Calculated properties

| Compound | Symmetry | System | Theory | Remark | Result | experimental value |
|---|---|---|---|---|---|---|
| ordered Mg0.125Zn0.875S0.625Te0.375 | #8 | - | r2SCAN+rVV10 | - | calculated widest gap in the density of states around E_F 1.472 eV; calculated ε(lowest unoccupied) − ε(highest occupied) 1.472 eV | - |
| ordered BeSn0.5Ge0.5P2 | #82 | (100) surface, 13.2 Å thick layer | HSE06 | doubtful: the cells may differ in a second way, such as a distortion that only some of them made, so their differences needn't come from the stated change | calculated minimum direct energy gap 0.530 eV | - |
| β-cristobalite SiO2 | #122 | - | PBEsol | - | E_onset (α = 10 μm⁻¹) 7.680 eV; reflectance R at λ = 589 nm 4.264 %; real refractive index (589 nm) 1.520; Im(ñ) at 589 nm 0.000; real refractive index (193 nm) 1.701; Im(ñ) at 193 nm 0.002 | SiO2 (quartz): refractive index = 1.544 (at 589 nm, uniaxial crystal) |
| L-Mg2NF | - | (110) surface, 5.9 Å thick layer | HSEsol | - | calculated VBM–CBM gap 1.86 eV | - |
| Ni2Pt3Ti5Ge5 | #5 | In substituting for Ge (In_Ge) (site 1 of 3), 1/10 substitution | r2SCAN+SOC | doubtful: it includes the strain energy of another functional's geometry | substitution energy 1.39 eV | - |
| V6HfP4 | #187 | neutral vacancy on the P sublattice (v_P) (6-fold site), 33-atom simulation cell | TASK | - | density of electronic states g(E) within roughly 0.4 eV on either side of the Fermi level 0.739 states/eV per atom | - |
| ordered In0.4Ga0.6P0.8As0.2 | #8 | (010) surface, 8.0 Å thick layer | HSE06 | - | IP 5.63 eV | - |
| Pd7Sc3 | #12 | - | BEEF-vdW | doubtful: it includes the strain energy of another functional's geometry | ΔH_f -0.85 eV atom⁻¹ | - |
| Al4Ni3Ru3Nb2 | #1 | - | WC | - | density of electronic states g(E) within roughly 0.4 eV on either side of the Fermi level 0.557 states/eV per atom | - |
| Ru6NbHf5 | #71 | (001) surface, 20.3 Å thick layer | r2SCAN | - | E_surf 2.25 J/m2 | - |
| Ti5Ge3 | #193 | Ta substituting for Ge (Ta_Ge), 1/12 substitution | r2SCAN | - | unit-cell edge length a 7.575 Å; c lattice constant 5.217 Å; average distance from the dopant site to its 11 nearest neighbors 2.759 Å; volumetric strain based on volume per atom 1.232 % | - |
| InAgRbCl6 | #5 | (100) surface, 13.8 Å thick layer | HSE06 | - | IP 6.57 eV | - |